Task: estimate the DFT (PBEsol) result for AgAuSc (110) (space group P4/mmm) (9.9 Å thin film).
Answer: vacuum work function 4.17 eV

Task: estimate the DFT (PBEsol) result for SnGe5Si2 (space group I-4).
Answer: formation enthalpy 0.03 eV per atom